When the band of the antisymmetric Ge-Si stretch of SiH2 bonded to two Ge (one mode per cell) at the reacting site after the step SiH2(g) → SiH2* (at the two atoms of one dimer (bare Ge and bare Ge)) on clean 2×1-reconstructed Si(001) surface (2.4 nm² per periodic cell) is calculated with DFT (PBEsol) (remark: not checked against measurements; the product may have lower forms; less sure, as it couples to atoms that were held), the infrared intensity per cell for polarization perpendicular to the surface is 0.1 km/mol.

When the band of the bend of OH bonded to Si (mixed with the motion of the slab's own bonds; the 2nd highest in wavenumber of 3 such; one mode per cell) at the reacting site before the step Hf-O-H* + ZrCl4 → Hf-O-ZrCl3* + HCl (earlier: HfCl4 binds at O-H and loses Cl as HCl, then H2O replaces the grafted group's Cl with OH, releasing HCl (three times)) on α-cristobalite SiO2(101) with 4.9 single silanols per nm² (1.6 nm² cell) is calculated with r2SCAN+rVV10 (remark: not checked against measurements), the infrared intensity per cell for polarization perpendicular to the surface is 5.6 km/mol.

We ran DFT (PBEsol) on the band of the rock of AsH2 bonded to Si (one mode per cell) at the reacting site after the step AsH3(g) → AsH2* + H* (at the two atoms of one dimer (bare Si and bare Si)) on clean Si0.5Ge0.5(001)-2×1 (2.5 nm² cell) (remark: not checked against measurements; the product may have lower forms) and found that its infrared intensity per cell for polarization perpendicular to the surface is 2.7 km/mol.

When the band of the symmetric N-H stretch of NH2 bonded to Hf (one mode per cell) at the reacting site after the step N-HfCl3* + NH3 → N-HfCl2(NH2)* + HCl (earlier: HfCl4 binds at N-H and loses Cl as HCl) on β-Si3N4(0001) with 6.0 NH2/nm² and 6.0 NH/nm² (1.5 nm² per periodic cell) is calculated with DFT (PBEsol) (remark: not checked against measurements; the product may have lower forms), the infrared intensity per cell for polarization perpendicular to the surface is 0.1 km/mol.

When the band of the skeletal bend at N bonded to two C and two Hf (mixed with the antisymmetric Hf-N stretch of N bonded to two C and two Hf; skeletal bend at Hf bonded to N and six O; the lower in wavenumber of 2 such; one mode per cell) at the reacting site after the step SiMe3(NMe2) → SiMe3* + NMe2* on m-HfO2(-111) surface without adsorbates (1.3 nm² per periodic cell) is calculated with rev-vdW-DF2 (remark: not checked against measurements; the product may have lower forms; less sure, as it couples to atoms that were held), the infrared intensity per cell for polarization perpendicular to the surface is 5.4 km/mol.